Calculated properties

HSE06 with charge correction, and PBE+U band edges corrected to HSE06 run on GaN doped with barium finished: defect level above the VBM = 1.314 eV, optical emission energy Eem = 1.50 eV